Compound, Symmetry, Functional, Mean Ag-site bond distance (CN = 4) [angstrom]
Ag2In2SSe3, C2, DFT-LDA, 2.550
AgGaSeTe, Cc, GGA-PBEsol, 2.671